[rev-vdW-DF2] clean ZrN(100) surface, ordered monolayer of the carboxylic acid C9H18O2 (R-COOH → RCOO* + ½ H2, R = octyl), areal density 3.18 nm⁻², 1-molecule supercell (remark: not checked against measurements): energy change per molecule on reaction of the gas with the uncoated surface (negative if energy is released) = -3.47 eV, energy change per unit area on reaction of the gas with the uncoated surface (negative if energy is released) = -11.0 eV/nm², work function of the bare surface = 2.73 eV
[optB88-vdW on rev-vdW-DF2 geometries] adsorbate-free Pt(111) surface, ordered monolayer of the phosphonic acid C4H11O3P (R-PO(OH)2 → RPO3H* + ½ H2, R = butyl), areal density 5 nm⁻², 1-molecule supercell (remark: not checked against measurements; includes a rearrangement of the surface): energy change per molecule on reaction of the gas with the uncoated surface (negative if energy is released) = -1.33 eV
[r2SCAN+rVV10 on rev-vdW-DF2 geometries] adsorbate-free Ta(110) surface, ordered monolayer of the phosphonic acid C12H24F3O3P (R-PO(OH)2 → RPO3H* + ½ H2, R = 12,12,12-trifluorododecyl), areal density 3.72 nm⁻², 2-molecule supercell (remark: not checked against measurements): energy change per molecule on reaction of the gas with the uncoated surface (negative if energy is released) = -4.33 eV, work function of the bare surface = 5.00 eV
[r2SCAN+rVV10 on rev-vdW-DF2 geometries] bare Ir(111), ordered monolayer of the phosphonic acid C12H11O3P (R-PO(OH)2 → RPO3H* + ½ H2, R = biphenyl-4-yl), 4.49 molecules per nm², 2 per cell (remark: not checked against measurements; a thicker slab probably binds a little more strongly): energy change per molecule on reaction of the gas with the uncoated surface (negative if energy is released) = -2.18 eV
[optB88-vdW on rev-vdW-DF2 geometries] bare Cu2O(111), ordered monolayer of the carboxylic acid C12H25NO2 (R-COOH → RCOO* + H*, R = 11-aminoundecyl, H* on a surface anion), 4.84 molecules per nm², 3 per cell (remark: not checked against measurements; a non-stoichiometric surface may be more stable; not every molecule is bonded to the surface; protons moved, so the layer isn't quite the equation's product; includes a rearrangement of the surface): energy change per molecule on reaction of the gas with the uncoated surface (negative if energy is released) = -2.73 eV
[optB88-vdW on rev-vdW-DF2 geometries] adsorbate-free Mo(110) surface, ordered monolayer of the sulfonic acid C6H6O3S (R-SO3H → RSO3* + ½ H2, R = phenyl), areal density 4.09 nm⁻², 2-molecule supercell (remark: not checked against measurements): energy change per molecule on reaction of the gas with the uncoated surface (negative if energy is released) = -3.10 eV
[optB88-vdW on rev-vdW-DF2 geometries] clean AlN(10-10) surface, ordered monolayer of the carboxylic acid C5H10O2 (R-COOH → RCOO* + H*, R = butyl, H* on a surface anion), areal density 3.24 nm⁻², 1-molecule supercell (remark: not checked against measurements): energy change per molecule on reaction of the gas with the uncoated surface (negative if energy is released) = -5.06 eV
[r2SCAN+rVV10 on rev-vdW-DF2 geometries] adsorbate-free Ag(111) surface, ordered monolayer of the thiol C7H8S (R-SH → RS* + ½ H2, R = benzyl), areal density 4.63 nm⁻², 2-molecule supercell (remark: not checked against measurements; without the metal adatoms that real thiolates bind): energy change per molecule on reaction of the gas with the uncoated surface (negative if energy is released) = -1.33 eV
[rev-vdW-DF2] adsorbate-free Al(111) surface, ordered monolayer of the sulfonic acid C6H6O3S (R-SO3H → RSO3* + ½ H2, R = phenyl), areal density 3.63 nm⁻², 1-molecule supercell (remark: not checked against measurements; a thicker slab binds a little more weakly): energy change per molecule on reaction of the gas with the uncoated surface (negative if energy is released) = -2.23 eV, energy change per unit area on reaction of the gas with the uncoated surface (negative if energy is released) = -8.1 eV/nm²
[rev-vdW-DF2] bare RuO2(110), ordered monolayer of the thiol C6H6S (R-SH → RS* + H*, R = phenyl, H* on a surface anion), 2.55 molecules per nm², 1 per cell (remark: not checked against measurements; r2SCAN+rVV10's magnetism here may be an artefact; without spin, though the layer may be magnetic): energy change per molecule on reaction of the gas with the uncoated surface (negative if energy is released) = -2.56 eV, energy change per unit area on reaction of the gas with the uncoated surface (negative if energy is released) = -6.5 eV/nm²
[r2SCAN+rVV10 on rev-vdW-DF2 geometries] bare TiO2(110) in the rutile structure, ordered monolayer of the thiol C6HF5S (R-SH → RS* + H*, R = pentafluorophenyl, H* on a surface anion), areal density 3.49 nm⁻², 2-molecule supercell (remark: not checked against measurements; sensitive to the slab's thickness; not every molecule is bonded to the surface; protons moved, so the layer isn't quite the equation's product): energy change per molecule on reaction of the gas with the uncoated surface (negative if energy is released) = -1.21 eV
[optB88-vdW on rev-vdW-DF2 geometries] clean MgO(100) surface, ordered monolayer of C6H6O (R-OH → RO* + H*, R = phenyl, H* on a surface anion), areal density 4.55 nm⁻², 2-molecule supercell (remark: not checked against measurements; protons moved, so the layer isn't quite the equation's product): energy change per molecule on reaction of the gas with the uncoated surface (negative if energy is released) = -1.23 eV
[rev-vdW-DF2] β-Si3N4(0001) surface bearing 6.0 OH and 6.0 NH per square nanometer, ordered monolayer of the silanetriol C7H10O3Si (O-H* + R-Si(OH)3 → O-Si(OH)2R* + H2O, R = benzyl), areal density 4 nm⁻², 2-molecule supercell (remark: not checked against measurements; the silanes aren't cross-linked; the uncoated surface has a lower, rebuilt form): energy change per molecule on reaction of the gas with the uncoated surface (negative if energy is released) = -0.81 eV, energy change per unit area on reaction of the gas with the uncoated surface (negative if energy is released) = -3.2 eV/nm²
[BEEF-vdW on rev-vdW-DF2 geometries] bare Rh(111), ordered monolayer of the thiol C7H8S (R-SH → RS* + ½ H2, R = benzyl), 3.22 molecules per nm², 1 per cell (remark: not checked against measurements): energy change per molecule on reaction of the gas with the uncoated surface (negative if energy is released) = -1.85 eV, work function of the bare surface = 5.37 eV
[BEEF-vdW on rev-vdW-DF2 geometries] bare monoclinic ZrO2(-111) substrate, ordered monolayer of the thiol C7H8S (R-SH → RS* + H*, R = benzyl, H* on a surface anion), areal density 2.25 nm⁻², 1-molecule supercell (remark: not checked against measurements): energy change per molecule on reaction of the gas with the uncoated surface (negative if energy is released) = -1.30 eV
[rev-vdW-DF2] bare tetragonal SrTiO3(001), TiO2-ended, ordered monolayer of the thiol C10H5F17S (R-SH → RS* + H*, R = 1H,1H,2H,2H-perfluorodecyl, H* on a surface anion), areal density 2.2 nm⁻², 2-molecule supercell (remark: not checked against measurements): energy change per molecule on reaction of the gas with the uncoated surface (negative if energy is released) = -1.75 eV, energy change per unit area on reaction of the gas with the uncoated surface (negative if energy is released) = -3.9 eV/nm²
[rev-vdW-DF2] adsorbate-free Ni(111) surface, ordered monolayer of the thiol C8H18S (R-SH → RS* + ½ H2, R = octyl), areal density 4.81 nm⁻², 1-molecule supercell (remark: not checked against measurements): energy change per molecule on reaction of the gas with the uncoated surface (negative if energy is released) = -2.24 eV, energy change per unit area on reaction of the gas with the uncoated surface (negative if energy is released) = -10.8 eV/nm², work function of the bare surface = 5.36 eV
[optB88-vdW on rev-vdW-DF2 geometries] clean RuAl(110) surface, ordered monolayer of the carboxylic acid C7H6O2 (R-COOH → RCOO* + ½ H2, R = phenyl), areal density 3.99 nm⁻², 2-molecule supercell (remark: not checked against measurements; r2SCAN+rVV10's magnetism here may be an artefact): energy change per molecule on reaction of the gas with the uncoated surface (negative if energy is released) = -1.87 eV
[rev-vdW-DF2] hydroxylated rutile SnO2(110), with 4.7 terminal OH and 4.7 bridging OH per nm², ordered monolayer of the silanetriol C4H12O3Si (O-H* + R-Si(OH)3 → O-Si(OH)2R* + H2O, R = butyl), areal density 4.66 nm⁻², 2-molecule supercell (remark: not checked against measurements; sensitive to the slab's thickness; the silanes aren't cross-linked; includes a rearrangement of the surface): energy change per molecule on reaction of the gas with the uncoated surface (negative if energy is released) = -0.57 eV, energy change per unit area on reaction of the gas with the uncoated surface (negative if energy is released) = -2.7 eV/nm²
[optB88-vdW on rev-vdW-DF2 geometries] adsorbate-free Re(0001) surface, ordered monolayer of the thiol C12H26S (R-SH → RS* + ½ H2, R = dodecyl), areal density 4.36 nm⁻², 2-molecule supercell (remark: not checked against measurements): energy change per molecule on reaction of the gas with the uncoated surface (negative if energy is released) = -3.32 eV
[rev-vdW-DF2] adsorbate-free Ru(10-10) surface, ordered monolayer of the amine C4H11N (R-NH2 → RNH2*, R = butyl), areal density 3.49 nm⁻², 2-molecule supercell (remark: not checked against measurements): energy change per molecule on reaction of the gas with the uncoated surface (negative if energy is released) = -1.59 eV, energy change per unit area on reaction of the gas with the uncoated surface (negative if energy is released) = -5.6 eV/nm², work function of the bare surface = 5.08 eV
[optB88-vdW on rev-vdW-DF2 geometries] hydroxylated (001) surface of monoclinic HfO2, with 7.6 bridging OH per square nanometre, ordered monolayer of the silanetriol C10H7F17O3Si (O-H* + R-Si(OH)3 → O-Si(OH)2R* + H2O, R = 1H,1H,2H,2H-perfluorodecyl), areal density 2.53 nm⁻², 2-molecule supercell (remark: not checked against measurements; the silanes aren't cross-linked): energy change per molecule on reaction of the gas with the uncoated surface (negative if energy is released) = -2.12 eV
[rev-vdW-DF2] clean NiAl(110) surface, ordered monolayer of the phosphonic acid C10H6F17O3P (R-PO(OH)2 → RPO3* + H2, R = 1H,1H,2H,2H-perfluorodecyl), areal density 2.89 nm⁻², 1-molecule supercell (remark: not checked against measurements): energy change per molecule on reaction of the gas with the uncoated surface (negative if energy is released) = -2.83 eV, energy change per unit area on reaction of the gas with the uncoated surface (negative if energy is released) = -8.2 eV/nm², work function of the bare surface = 4.92 eV
[optB88-vdW on rev-vdW-DF2 geometries] clean hexagonal La2O3(0001) slab, ordered monolayer of the alcohol C4H10O (R-OH → RO* + H*, R = butyl, H* on a surface anion), areal density 2.99 nm⁻², 2-molecule supercell (remark: not checked against measurements; includes a rearrangement of the surface): energy change per molecule on reaction of the gas with the uncoated surface (negative if energy is released) = -1.57 eV